Pd4Au3Ga (space group P4/mmm, No. 123) by r²SCAN+rVV10 -> transport spin polarisation Pt (negative for minority spin) 0.00 %, r.m.s. velocity on the Fermi surface 8.94 10⁵ m/s, minimum plasma frequency over all directions 5.77 eV, ρ × λ 12.3 10⁻¹⁶ Ω m², ρλ figure of merit along the optimum axis 10.5 10⁻¹⁶ Ω m², resistivity times electron mean free path along the axis where the product is largest 13.5 10⁻¹⁶ Ω m²
distorted 1T-niobium ditelluride by DFT (r2SCAN) -> transport spin polarisation Pt (negative for minority spin) 0.00 %, minimum plasma frequency over all directions 1.22 eV, highest Drude plasma frequency along any direction 3.13 eV, ρ × λ 40.6 10⁻¹⁶ Ω m², ρλ figure of merit along the optimum axis 20.5 10⁻¹⁶ Ω m², resistivity times electron mean free path along the axis where the product is largest 101.7 10⁻¹⁶ Ω m²
δ-tungsten carbide by DFT (r2SCAN) -> transport spin polarisation Pt (negative for minority spin) 0.00 %, minimum plasma frequency over all directions 3.15 eV, highest Drude plasma frequency along any direction 3.16 eV, ρ × λ 28.1 10⁻¹⁶ Ω m², ρλ figure of merit along the optimum axis 26.7 10⁻¹⁶ Ω m², resistivity times electron mean free path along the axis where the product is largest 31.2 10⁻¹⁶ Ω m²
Cu3In (space group Pmmn, No. 59) by DFT (r2SCAN) -> transport spin polarisation Pt (negative for minority spin) 0.00 %, minimum plasma frequency over all directions 7.74 eV, highest Drude plasma frequency along any direction 8.70 eV, ρ × λ 8.1 10⁻¹⁶ Ω m², ρλ figure of merit along the optimum axis 7.6 10⁻¹⁶ Ω m², resistivity times electron mean free path along the axis where the product is largest 8.8 10⁻¹⁶ Ω m²
Cr3Si-type Nb3Sb by DFT (r2SCAN) -> transport spin polarisation Pt (negative for minority spin) 0.00 %, minimum plasma frequency over all directions 2.37 eV, highest Drude plasma frequency along any direction 2.37 eV, ρ × λ 32.0 10⁻¹⁶ Ω m², ρλ figure of merit along the optimum axis 32.0 10⁻¹⁶ Ω m², resistivity times electron mean free path along the axis where the product is largest 32.0 10⁻¹⁶ Ω m²
SrNb4O6 (space group P4/mmm, No. 123) by DFT (r2SCAN) -> transport spin polarisation Pt (negative for minority spin) 0.00 %, minimum plasma frequency over all directions 0.56 eV, highest Drude plasma frequency along any direction 3.71 eV, ρ × λ 26.6 10⁻¹⁶ Ω m², ρλ figure of merit along the optimum axis 18.0 10⁻¹⁶ Ω m², resistivity times electron mean free path along the axis where the product is largest 562.7 10⁻¹⁶ Ω m²
ScZr4N (space group C2/c, No. 15) by DFT (r2SCAN) -> transport spin polarisation Pt (negative for minority spin) 0.00 %, minimum plasma frequency over all directions 1.67 eV, highest Drude plasma frequency along any direction 2.33 eV, ρ × λ 23.7 10⁻¹⁶ Ω m², ρλ figure of merit along the optimum axis 18.5 10⁻¹⁶ Ω m², resistivity times electron mean free path along the axis where the product is largest 32.9 10⁻¹⁶ Ω m²
Ni2Ge (space group P63/mmc) by DFT (r2SCAN) -> transport spin polarisation Pt (negative for minority spin) 0.00 %, minimum plasma frequency over all directions 4.17 eV, highest Drude plasma frequency along any direction 5.72 eV, ρ × λ 8.5 10⁻¹⁶ Ω m², ρλ figure of merit along the optimum axis 7.5 10⁻¹⁶ Ω m², resistivity times electron mean free path along the axis where the product is largest 11.9 10⁻¹⁶ Ω m²
Ba2Ag3In2 (space group Cmcm, No. 63) by DFT (r2SCAN) -> transport spin polarisation Pt (negative for minority spin) 0.00 %, minimum plasma frequency over all directions 2.85 eV, highest Drude plasma frequency along any direction 3.53 eV, ρ × λ 25.1 10⁻¹⁶ Ω m², ρλ figure of merit along the optimum axis 22.5 10⁻¹⁶ Ω m², resistivity times electron mean free path along the axis where the product is largest 28.5 10⁻¹⁶ Ω m²
Hf2BN (space group Cmcm) by DFT (r2SCAN) -> transport spin polarisation Pt (negative for minority spin) 0.00 %, minimum plasma frequency over all directions 3.78 eV, highest Drude plasma frequency along any direction 4.79 eV, ρ × λ 17.5 10⁻¹⁶ Ω m², ρλ figure of merit along the optimum axis 15.1 10⁻¹⁶ Ω m², resistivity times electron mean free path along the axis where the product is largest 21.2 10⁻¹⁶ Ω m²
Ti3NiZn2 (space group P4mm, No. 99) by DFT (r2SCAN) -> transport spin polarisation Pt (negative for minority spin) 0.00 %, minimum plasma frequency over all directions 1.08 eV, highest Drude plasma frequency along any direction 2.67 eV, ρ × λ 23.5 10⁻¹⁶ Ω m², ρλ figure of merit along the optimum axis 17.3 10⁻¹⁶ Ω m², resistivity times electron mean free path along the axis where the product is largest 80.4 10⁻¹⁶ Ω m²
Sn5SbTe4 (space group R-3m, No. 166) by r²SCAN+rVV10 -> transport spin polarisation Pt (negative for minority spin) 0.00 %, r.m.s. velocity on the Fermi surface 7.21 10⁵ m/s, minimum plasma frequency over all directions 3.62 eV, ρ × λ 29.7 10⁻¹⁶ Ω m², ρλ figure of merit along the optimum axis 29.4 10⁻¹⁶ Ω m², resistivity times electron mean free path along the axis where the product is largest 30.3 10⁻¹⁶ Ω m²
Ca2Si3 (space group Cmcm, No. 63) by DFT (r2SCAN) -> transport spin polarisation Pt (negative for minority spin) 0.00 %, minimum plasma frequency over all directions 1.97 eV, highest Drude plasma frequency along any direction 5.38 eV, ρ × λ 20.9 10⁻¹⁶ Ω m², ρλ figure of merit along the optimum axis 9.7 10⁻¹⁶ Ω m², resistivity times electron mean free path along the axis where the product is largest 65.7 10⁻¹⁶ Ω m²
Y2Ir2In (space group P4/mbm, No. 127) by DFT (r2SCAN) -> transport spin polarisation Pt (negative for minority spin) 0.00 %, minimum plasma frequency over all directions 3.05 eV, highest Drude plasma frequency along any direction 4.39 eV, ρ × λ 18.9 10⁻¹⁶ Ω m², ρλ figure of merit along the optimum axis 12.8 10⁻¹⁶ Ω m², resistivity times electron mean free path along the axis where the product is largest 24.8 10⁻¹⁶ Ω m²
TiV3 (space group Cmmm, No. 65) by DFT (r2SCAN) -> transport spin polarisation Pt (negative for minority spin) 0.00 %, minimum plasma frequency over all directions 3.11 eV, highest Drude plasma frequency along any direction 4.63 eV, ρ × λ 8.7 10⁻¹⁶ Ω m², ρλ figure of merit along the optimum axis 6.9 10⁻¹⁶ Ω m², resistivity times electron mean free path along the axis where the product is largest 15.4 10⁻¹⁶ Ω m²
Y6C2N (space group C2/m) by DFT (r2SCAN) -> transport spin polarisation Pt (negative for minority spin) 16 %, minimum plasma frequency over all directions 1.71 eV, highest Drude plasma frequency along any direction 3.08 eV, ρ × λ 25.0 10⁻¹⁶ Ω m², ρλ figure of merit along the optimum axis 17.9 10⁻¹⁶ Ω m², resistivity times electron mean free path along the axis where the product is largest 53.2 10⁻¹⁶ Ω m²
NbTe3 (space group Cmcm) by DFT (r2SCAN) -> transport spin polarisation Pt (negative for minority spin) 0.00 %, minimum plasma frequency over all directions 1.66 eV, highest Drude plasma frequency along any direction 4.41 eV, ρ × λ 24.7 10⁻¹⁶ Ω m², ρλ figure of merit along the optimum axis 13.1 10⁻¹⁶ Ω m², resistivity times electron mean free path along the axis where the product is largest 79.1 10⁻¹⁶ Ω m²
NiAs-type scandium monotelluride by r²SCAN+rVV10 -> transport spin polarisation Pt (negative for minority spin) 0.00 %, r.m.s. velocity on the Fermi surface 3.83 10⁵ m/s, minimum plasma frequency over all directions 2.76 eV, ρ × λ 19.1 10⁻¹⁶ Ω m², ρλ figure of merit along the optimum axis 12.4 10⁻¹⁶ Ω m², resistivity times electron mean free path along the axis where the product is largest 26.2 10⁻¹⁶ Ω m²
Sb3SeS3 (space group P-1, No. 2) by r²SCAN+rVV10 -> transport spin polarisation Pt (negative for minority spin) 0.00 %, r.m.s. velocity on the Fermi surface 6.51 10⁵ m/s, minimum plasma frequency over all directions 0.77 eV, ρ × λ 54.0 10⁻¹⁶ Ω m², ρλ figure of merit along the optimum axis 21.5 10⁻¹⁶ Ω m², resistivity times electron mean free path along the axis where the product is largest 327.4 10⁻¹⁶ Ω m²
orthorhombic iridium monosilicide by DFT (r2SCAN) -> transport spin polarisation Pt (negative for minority spin) 0.00 %, minimum plasma frequency over all directions 1.84 eV, highest Drude plasma frequency along any direction 5.66 eV, ρ × λ 17.1 10⁻¹⁶ Ω m², ρλ figure of merit along the optimum axis 8.2 10⁻¹⁶ Ω m², resistivity times electron mean free path along the axis where the product is largest 67.6 10⁻¹⁶ Ω m²
zirconium monosulfide (space group P4/nmm, No. 129) by DFT (r2SCAN) -> transport spin polarisation Pt (negative for minority spin) 0.00 %, minimum plasma frequency over all directions 2.68 eV, highest Drude plasma frequency along any direction 6.96 eV, ρ × λ 9.6 10⁻¹⁶ Ω m², ρλ figure of merit along the optimum axis 7.2 10⁻¹⁶ Ω m², resistivity times electron mean free path along the axis where the product is largest 28.4 10⁻¹⁶ Ω m²
VWNi6 (space group P4/mmm) by DFT (r2SCAN) -> transport spin polarisation Pt (negative for minority spin) 0.00 %, minimum plasma frequency over all directions 2.77 eV, highest Drude plasma frequency along any direction 4.47 eV, ρ × λ 11.8 10⁻¹⁶ Ω m², ρλ figure of merit along the optimum axis 9.4 10⁻¹⁶ Ω m², resistivity times electron mean free path along the axis where the product is largest 24.4 10⁻¹⁶ Ω m²
SrAlGe (space group P-6m2) by DFT (r2SCAN) -> transport spin polarisation Pt (negative for minority spin) 0.00 %, minimum plasma frequency over all directions 3.40 eV, highest Drude plasma frequency along any direction 4.36 eV, ρ × λ 19.6 10⁻¹⁶ Ω m², ρλ figure of merit along the optimum axis 17.3 10⁻¹⁶ Ω m², resistivity times electron mean free path along the axis where the product is largest 26.7 10⁻¹⁶ Ω m²
SrCuP (space group P6_3/mmc, No. 194) by DFT (r2SCAN) -> transport spin polarisation Pt (negative for minority spin) 0.00 %, minimum plasma frequency over all directions 0.36 eV, highest Drude plasma frequency along any direction 0.80 eV, ρ × λ 319.9 10⁻¹⁶ Ω m², ρλ figure of merit along the optimum axis 246.2 10⁻¹⁶ Ω m², resistivity times electron mean free path along the axis where the product is largest 798.2 10⁻¹⁶ Ω m²